Simulation summary

## ZnGaAlS4 (I-4), -1.2% biaxial strain in the (001) plane
r²SCAN results
remark: doubtful
direction-averaged hole mass mh (harmonic mean): 0.553 mₑ

## CaNbVO6 (Cm, #8), +3% shear strain between [010] and [100]
GGA-PBEsol results
remark: doubtful
direction-averaged hole mass mh (harmonic mean): 3.423 mₑ

## Pb3HgSe4 (P1, #1)
r²SCAN results
remark: doubtful
direction-averaged hole mass mh (harmonic mean): 0.180 mₑ

## Cs2Rb2Mg4Sb3As (I4mm, #107)
SCAN results
direction-averaged hole mass mh (harmonic mean): 0.546 mₑ

## KZnInCl6 (P312, #149)
optPBE-vdW results
direction-averaged hole mass mh (harmonic mean): 2.535 mₑ
Hill-averaged shear modulus GH: 8.65 GPa
Young's modulus (Voigt–Reuss–Hill average): 22.97 GPa
C11: 47.03 GPa
C12: 23.76 GPa

## C4H12Br4FeAs (F-43m, #216), +3% shear strain between [001] and [110]
HSE06+D3 results
remark: doubtful
direction-averaged hole mass mh (harmonic mean): 1.564 mₑ

## gallium(III) sulfide (Cm, #8), +1.6% uniaxial strain along [001]
r²SCAN results
remark: doubtful
direction-averaged hole mass mh (harmonic mean): 1.112 mₑ

## Pb3SeTe2 (Pmmn, #59)
GGA-PBEsol results
remark: doubtful
direction-averaged hole mass mh (harmonic mean): 0.107 mₑ

## Ga7AlTeSe7 (P3m1, #156)
BEEF-vdW results
direction-averaged hole mass mh (harmonic mean): 0.282 mₑ

## BaTiPb2O6 (P4mm, #99)
r²SCAN results
direction-averaged hole mass mh (harmonic mean): 1.653 mₑ

## HfSn2S4Se2 (P-3m1)
GGA-PBEsol results
direction-averaged hole mass mh (harmonic mean): 0.452 mₑ

## ScGa3Al3N7 (Cm, #8)
GGA-PBEsol results
direction-averaged hole mass mh (harmonic mean): 1.095 mₑ

## Be2Zn3S3Te2 (R3m, #160)
r²SCAN results
direction-averaged hole mass mh (harmonic mean): 0.320 mₑ

## MgCdZn2O4 (I-4m2, #119)
TASK results
remark: doubtful
direction-averaged hole mass mh (harmonic mean): 0.696 mₑ

## C12H8AuN5O3 (C2, #5), +1.5% biaxial strain in the (001) plane, other dimensions held
r²SCAN+D3(BJ) results
remark: doubtful
direction-averaged hole mass mh (harmonic mean): 2.510 mₑ

## Mg4CdZnS6 (P2/m, #10)
optB88-vdW results
direction-averaged hole mass mh (harmonic mean): 0.835 mₑ